First-principles data

Task: estimate the DFT-PBEsol result for the Ni adatom on Si-terminated MnP-type NiSi(101) (top atoms shifted to the lowest form found in the cut's own cell) (remark: the same calculation in r2SCAN missed its lab check on pure metals' adatoms; may depend on the cell's size; this form of the face wouldn't be stable in equilibrium).
Answer: migration barrier (along [010]) 0.69 eV, migration barrier counted from the lowest metastable state on its path (along [010]) 0.45 eV and migration barrier (across [010]) 1.44 eV

Task: estimate the ωB97M-V//ωB97X-D3(BJ) result for the gas-phase dissociative electron attachment e⁻ + ZnMe(OPh) → ZnMe⁻ + OPh (remark: not checked against measurements).
Answer: thermochemical threshold energy at 0 K 2.36 eV

Task: estimate the DFT-HSE06 result for the point defect Asᵢ in ceria (ceric oxide).
Answer: distance from the As atom to its nearest neighbour, O (charge +5) 1.72 Å, distance from the As atom to its nearest neighbour, O (charge +3) 1.90 Å, distance from the As atom to its nearest neighbour, O (charge +2) 1.92 Å, distance from the As atom to its nearest neighbour, O (charge 0) 1.78 Å and distance from the As atom to its nearest neighbour, O (charge -1) 1.81 Å

Q: What does r2SCAN+rVV10 give for a free-standing (011) film of 12 cation layers cut from polar orthorhombic (Pca21) Hf0.5Zr0.5O2 (polar axis c, Hf and Zr in alternate planes, with 3 H2O taken up on each face and 1 × (H⁺ taken off on the positive face and H⁺ added on the negative face) per 37 Å² cell) (remark: not checked against measurements)?
A: The change from the bulk in the spacing between cation layers 7 and 8 (counted from the polarization's positive face) is -0.2 %, the change from the bulk in the spacing between cation layers 8 and 9 (counted from the polarization's positive face) is 0.2 %, the change from the bulk in the spacing between cation layers 9 and 10 (counted from the polarization's positive face) is -0.1 %, the change from the bulk in the spacing between cation layers 10 and 11 (counted from the polarization's positive face) is 1.1 % and the change from the bulk in the spacing between cation layers 11 and 12 (counted from the polarization's positive face) is -4.0 %.